Computed values

| Formula | Case | Functional | Remark | Result |
|---|---|---|---|---|
| a-InGaZnO (In:Ga:Zn = 2:2:1) with one O atom replaced by F | at an O site with original bond lengths of 1.83 and 1.87 Å (Ga–O) and 2.19 Å (In–O), EF at the CBM, relative to ½F₂ and ½O₂ | DD-PBE0 | a learned potential made the glass; not checked against measurements; one site in one model | defect formation energy, q = +1 -0.21 eV; defect formation energy, q = -1 0.19 eV |
| fluorine interstitial in low-density a-InGaZnO₄ with a density of 5.24 g cm⁻³ | mean over 3 sites with 2 In + 1 Ga around the defect's anion, Fermi level at the conduction band minimum, against ½F2 | HSE06 hybrid DFT | a learned potential made the glass; not checked against measurements | defect formation energy, q = -1 -2.91 eV |
| interstitial hydrogen in amorphous In₂O₃ | average over sites, Fermi energy at the conduction band bottom, with respect to ½H₂ | HISS | a learned potential made the glass; not checked against measurements; some of its traps are shallow in r2SCAN, and may ionise in a larger cell | defect formation energy, q = -1 0.58 eV |
| interstitial Cl in non-crystalline In-Zn oxide of metal ratio In:Zn = 1:1 | at a site where it rests at charge -1 as a chloride ion, with Cl bonded to Zn at 2.51 Å, In at 2.58 Å, Zn at 2.70 Å, In at 2.80 Å, In at 2.89 Å, Fermi level at the conduction band minimum, against ½Cl2 | r2SCAN meta-GGA | a learned potential made the glass; not checked against measurements; one site in one model | defect formation energy, q = -1 -0.81 eV |
| vacant Si site near the boundary between Si₄O₅N₂ and a Si(001) substrate | on the Si side, 5.0 Å from interface 2, site with 4 Si nearest neighbors, Fermi level at the Si valence band maximum, Si reservoir | HSE06 hybrid DFT | one site in one model; the carrier is trapped on other atoms nearby; not checked against measurements | formation energy (q = -2) 4.77 eV |
| cyclo[CH₂CH₂CH₂CH₂CH₂CH₂CH₂CH] surface species on iridium (211) | - | rev-vdW-DF2 | this method missed its lab check | formation energy with CH₄(g) and H₂(g) as reference states 4.58 eV |
| CHC(CF)O on Cu(111) | - | optB88-vdW//rev-vdW-DF2 | the same calculation in rev-vdW-DF2 missed its lab check | formation energy referenced to gas-phase CH₄, H₂O, HF and H₂ 6.69 eV |
| surface-bound N atom on Al-terminated Al₃Ta(110) | - | optB88-vdW//rev-vdW-DF2 | the same calculation in rev-vdW-DF2 missed its lab check | formation energy with NH₃(g) and H₂(g) as reference states -0.17 eV |
| substitutional F on the O site in amorphous In-Zn-O (In:Zn = 5:1) | O site, d(In–O) = 2.04, 2.11, 2.15 Å in the defect-free cell, EF = E_CBM, chemical potentials from ½F₂ and ½O₂ | r2SCAN meta-GGA | a learned potential made the glass; not checked against measurements; one site in one model | defect formation energy, q = +1 -1.93 eV |
| Ru(acac)2(CO) adsorbed on Ru(10-11) | acac: acetylacetonate | optB88-vdW//rev-vdW-DF2 | the same calculation in rev-vdW-DF2 missed its lab check; some starts fell apart, so it may be short-lived | formation energy (reference phases: Ru(s), CH₄(g), H₂O(g), H₂(g)) 8.00 eV |
| NH adsorbed on Si-terminated ZrSi2(021) (axes c < a < b) | - | optB88-vdW//rev-vdW-DF2 | the same calculation in rev-vdW-DF2 missed its lab check | formation energy with NH₃(g) and H₂(g) as reference states -1.09 eV |
| SiBrN(CH₃)₂(ads) on the mixed Mo–Si termination of tetragonal MoSi₂(110) | - | r2SCAN+rVV10//rev-vdW-DF2 | the same calculation in rev-vdW-DF2 missed its lab check | E_form relative to CH₄, NH₃, SiH₄, HBr and H₂ gases -0.82 eV |